Simulation summary

When trigonal ordered AgIn0.5Ga0.5O2 [P-3m1, #164] is calculated with HSE06 + spin-orbit coupling, the undoped conductivity over relaxation time (a, 900 K) is 0.00030 ×10¹⁸ per Ω m s and the undoped conductivity over relaxation time (c, 900 K) is 0.00041 ×10¹⁸ per Ω m s.

When tetragonal Ti2FePtSb2 [I-42d, #122] is calculated with HSE06 + spin-orbit coupling, the undoped conductivity over relaxation time (900 K) is 0.0011 ×10¹⁸ per Ω m s.

When Sr2Cu2ZnO2S2 [I4/mmm] is calculated with r²SCAN + spin-orbit coupling, the undoped conductivity over relaxation time (600 K) is 2.1e-05 ×10¹⁸ per Ω m s.

We ran r²SCAN + spin-orbit coupling on orthorhombic PbO [Pnma, #62] and found that its undoped conductivity over relaxation time (900 K) is 5.3e-05 ×10¹⁸ per Ω m s.

We ran HSE06 + spin-orbit coupling on tetragonal Ba2Sr2Bi2S [I4/mmm, #139] and found that its undoped conductivity over relaxation time (300 K) is 1.3e-05 ×10¹⁸ per Ω m s, its undoped conductivity over relaxation time (600 K) is 0.012 ×10¹⁸ per Ω m s and its undoped conductivity over relaxation time (900 K) is 0.14 ×10¹⁸ per Ω m s.

When monoclinic Bi3SbSe6 [P21/m, #11] is calculated with r²SCAN + spin-orbit coupling (remark: The undoped crystal's own electrons and holes change the coefficient by 10 μV/K or more up to 10¹⁸ per cm³ at 600 K and up to 10¹⁹ at 900 K, and the second set's often at heavier doping and lower temperature too. Those values, of which some even have their sign reversed, hang on the gap, and on giving electrons and holes the same relaxation time. r2SCAN usually makes a gap too narrow. HSE06 gives these bands a gap of 0.86 eV), the undoped conductivity over relaxation time (best conducting, 300 K) is 1.8e-05 ×10¹⁸ per Ω m s and the undoped conductivity over relaxation time (second, 300 K) is 8.9e-06 ×10¹⁸ per Ω m s.

When triclinic BaSbSe2F [P-1, #2] is calculated with r²SCAN + spin-orbit coupling (remark: The undoped crystal's own electrons and holes change the coefficient by 10 μV/K or more up to 10¹⁸ per cm³ at 900 K, and the second set's often at heavier doping and lower temperature too. Those values hang on the gap, and on giving electrons and holes the same relaxation time. r2SCAN usually makes a gap too narrow. HSE06 gives these bands a gap of 1.77 eV), the undoped conductivity over relaxation time (third, 900 K) is 2.1e-05 ×10¹⁸ per Ω m s.

We ran HSE06 + spin-orbit coupling on antifluorite K2PtBr6 and found that its undoped conductivity over relaxation time (900 K) is 7.8e-05 ×10¹⁸ per Ω m s.

When rhombohedral Sb2Te3 [R-3m] is calculated with HSE06 + spin-orbit coupling, the undoped conductivity over relaxation time (c, 600 K) is 0.30 ×10¹⁸ per Ω m s and the undoped conductivity over relaxation time (c, 900 K) is 1.2 ×10¹⁸ per Ω m s.

When orthorhombic BaYCuTe2S [Cmcm, #63] is calculated with r²SCAN + spin-orbit coupling (remark: The undoped crystal's own electrons and holes change the coefficient by 10 μV/K or more up to 10¹⁹ per cm³ at 900 K, and the second set's often at heavier doping and lower temperature too. Those values hang on the gap, and on giving electrons and holes the same relaxation time. r2SCAN usually makes a gap too narrow. HSE06 gives these bands a gap of 1.06 eV), the undoped conductivity over relaxation time (c, 300 K) is 1e-06 ×10¹⁸ per Ω m s.

We ran r²SCAN + spin-orbit coupling on monoclinic BaSrTiSe4 [P21/m, #11] and found that its undoped conductivity over relaxation time (900 K) is 3.9e-05 ×10¹⁸ per Ω m s.

We ran r²SCAN + spin-orbit coupling on trigonal Bi4SnTe7 [P-3m1, #164] (remark: The undoped crystal's own electrons and holes change the coefficient by 10 μV/K or more up to 10¹⁹ per cm³ at 300 K, up to 10²⁰ at 600 K and up to 10²⁰ at 900 K, and the second set's often at heavier doping and lower temperature too. Those values, of which some even have their sign reversed, hang on the gap, and on giving electrons and holes the same relaxation time. r2SCAN usually makes a gap too narrow. HSE06 gives these bands a gap of 0.06 eV) and found that its undoped conductivity over relaxation time (c, 300 K) is 0.59 ×10¹⁸ per Ω m s, its undoped conductivity over relaxation time (c, 600 K) is 1.4 ×10¹⁸ per Ω m s and its undoped conductivity over relaxation time (c, 900 K) is 2.3 ×10¹⁸ per Ω m s.